DFT results

orthorhombic ordered W0.75Mo0.25N (space group Pmn2_1); PBEsol+DMFT; highest long-lived on-site d-electron moment in the paramagnetic (PM) phase 0.125 μB; largest unscreened (instantaneous) d-shell local moment 1.704 μB; m*/m_band 1.043
trigonal In3Pd2 (space group P-3m1), cadmium-on-indium substitution (6-fold site), 1 of 18 replaced; vdW-DF-cx; mean density of states in a window of roughly ±0.4 eV centred on E_F 0.284 states/eV per atom
orthorhombic CrCoAs2 (space group Pmn2_1), (010) surface, 10.7 Å thick film; r2SCAN meta-GGA; net magnetic moment μ 0.73 Bohr magnetons per atom
PdNi2Si4 (space group R-3m), (11-20) surface, 9.1 Å film; DFT (PBEsol); calculated band gap 0.00 eV